DFT results

Ba4PdP2 [I-42d]
functional: r2SCAN+rVV10 and r2SCAN
largest longitudinal e: 0.04 C/m²
largest longitudinal d: 1.7 pC/N
largest shear d: 19.4 pC/N
size of hydrostatic d: 0.0 pC/N
largest longitudinal g: 7.0 mV m/N
largest thickness coupling k2: 0.0 %

In2S5 [Cc], at 300 K
functional: r2SCAN+rVV10
frequency below which heat is carried (50%): 39 cm-1
frequency below which heat is carried (90%): 117 cm-1

As1 S1 Si1 [P$\bar{1}$], evaluated at temperature T = 600 K
functional: r2SCAN+rVV10
frequency below which heat is carried (50%): 52 cm-1
frequency below which heat is carried (90%): 154 cm-1

δ′-dititanium nitride
functional: r2SCAN
thermal pressure at 300 K (a): 3.0 MPa/K
thermal pressure at 300 K (b): 3.0 MPa/K
thermal pressure at 300 K (c): 2.6 MPa/K

Au2 Ba1 S4 Sn1 [C222$_1$]
functional: r2SCAN and r2SCAN+rVV10
remark: signs depend on the cell's orientation
electrons' part of the Pockels coefficient (r63): -1.13 pm/V
electrons' part of the Pockels coefficient (r41): -1.31 pm/V
electrons' part of the Pockels coefficient (r52): -0.96 pm/V

O3 Pt1 Sr1 [Cmcm], p-type conduction
functional: r2SCAN + spin-orbit coupling
remark: The undoped crystal's own electrons and holes change the coefficient by 10 μV/K or more up to 10¹⁸ per cm³ at 900 K, and the second set's often at heavier doping and lower temperature too. Those values hang on the gap, and on giving electrons and holes the same relaxation time. r2SCAN usually makes a gap too narrow. HSE06 gives these bands a gap of 2.86 eV
Seebeck coefficient at 600 K (doping 1e+18 per cm³): 819 μV/K
Seebeck coefficient at 600 K (doping 1e+19 per cm³): 620 μV/K
Seebeck coefficient at 600 K (doping 1e+20 per cm³): 422 μV/K
Seebeck coefficient at 600 K (doping 1e+21 per cm³): 223 μV/K

CoTa2F12 [P-1]
functional: r2SCAN+U+rVV10 and HSE06
highest polar longitudinal frequency: 742 cm-1

As4 Ta5 [I4/m]
functional: r2SCAN
mean on site force constant (Ta): 238 N/m
mean on site force constant (As): 177 N/m

Ca1 Cu1 Se1 Te2 Y1 [Cmcm], free carriers (electrons)
functional: HSE06 + spin-orbit coupling
highest power factor over relaxation time (300 K): 3.5 ×10¹⁰ W/(m K² s)
highest power factor over relaxation time (600 K): 9.8 ×10¹⁰ W/(m K² s)
highest power factor over relaxation time (900 K): 18 ×10¹⁰ W/(m K² s)

CsGdMnSe3 [Cmcm]
functional: r2SCAN+rVV10
vibrational free energy (50 K): 21 meV/atom
vibrational free energy (100 K): 15 meV/atom
vibrational free energy (200 K): -12 meV/atom
vibrational free energy (298 K): -51 meV/atom
vibrational free energy (600 K): -213 meV/atom
vibrational free energy (1000 K): -488 meV/atom

Ni1 O8 V3 [C2]
functional: r2SCAN+U and HSE06
remark: signs depend on the cell's orientation
piezoelectric stress coefficient (e14): 0.10 C/m²
piezoelectric stress coefficient (e16): -0.01 C/m²
piezoelectric stress coefficient (e21): -0.10 C/m²
piezoelectric stress coefficient (e22): 0.13 C/m²
piezoelectric stress coefficient (e23): 0.02 C/m²
piezoelectric stress coefficient (e25): 0.11 C/m²

aluminium monotelluride [P6$_3$/mmc]
functional: r2SCAN+rVV10
remark: without LO-TO splitting
top optical phonon: 438 cm⁻¹

Eu1 F6 K2 [Immm]
functional: r2SCAN
rms displacement at 298 K (K, a): 0.124 Å
rms displacement at 298 K (K, b): 0.113 Å
rms displacement at 298 K (K, c): 0.122 Å
rms displacement at 298 K (Eu, a): 0.080 Å
rms displacement at 298 K (Eu, b): 0.092 Å
rms displacement at 298 K (Eu, c): 0.091 Å

Bi2 Hf3 Ni4 Sb2 [I$\bar{4}$2m], evaluated at temperature T = 600 K
functional: r2SCAN
median free path (heat carriers): 60 nm
median speed (heat carriers): 2.2 km/s
median lifetime (heat carriers): 23 ps

Hf1 Sn1 Zn2 [P4/mmm]
functional: r2SCAN
electron phonon coupling lambda: 0.34
three lowest branches share of lambda: 40 %
superconducting temperature: 0.00 K
superconducting temperature anisotropic: 0.00 K
Sommerfeld coefficient with phonon enhancement: 3.8 mJ/(K² mol of formula units)
states of both spins at Fermi level: 0.30 per eV per atom

C1 Sb3 Zr5 [P6$_3$/mcm]
functional: PBEsol + spin-orbit coupling
plasma energy: 2.2 eV
root mean square Fermi speed: 0.22 ×10⁶ m/s
states of both spins at Fermi level: 0.70 per eV per atom
electron phonon coupling lambda: 0.60
transport electron phonon coupling: 0.60
phonon energy below which half of the transport coupling lies: 16 meV